DFT results

When ordered InSe₀.₅S₀.₅ (space group P6₃mc, #186) is calculated with PBE+D3(BJ), the cell volume per atom is 28 Å^3/atom.

We ran PBE+D3(BJ) on B1 lithium chloride and found that its direction-averaged optical dielectric constant is 3.020, its orientationally averaged refractive index in the long-wavelength limit is 1.738 and its extraordinary minus ordinary refractive index is 0.000. Measurements on it find an electronic permittivity of 2.79 (low temperature) and a refractive index of 1.662 (at 589 nm, 298 K).